rhombohedral Sr2PdCu (R3m), biaxial ε_∥ = -2%, (11-20) plane; r2SCAN meta-GGA; length of lattice vector a 4.321 Å; lattice constant c 22.95 Å; crystallographic density D_x 4.559 g/cm³; average nearest-neighbour interatomic distance 2.820 Å; shortest Pd–neighbor distance in the first coordination shell 2.502 Å; distance from Pd to its farthest first-shell neighbor 2.523 Å